DFT results

| formula | symmetry | system | theory | remark | result |
|---|---|---|---|---|---|
| (100) Ga$_2$CuLaMg surface | I$\bar{4}$m2, no. 119 | 6.4 Å thick film | DFT (r2SCAN) | - | computed band gap 0.0 eV |
| Ga$_4$RhIr$_2$ | I4/mmm, no. 139 | Co-for-Rh substitution (Co$_{\mathrm{Rh}}$), 1 of 4 replaced | BEEF-vdW | - | density of states within about 0.4 eV of the Fermi level 0.451 states/eV per atom |
| ordered GaP$_{0.5}$Sb$_{0.5}$ | I$\bar{4}$2d, no. 122 | S-for-P substitution (S$_{\mathrm{P}}$), 1 of 10 replaced | DFT (LDA) | doubtful: it includes the strain energy of another functional's geometry | substitution energy 0.3 eV |
| PdIr$_9$W$_2$ | P4/mmm, no. 123 | - | DFT (PBEsol) | - | density of states within about 0.4 eV of the Fermi level 0.673 states/eV per atom |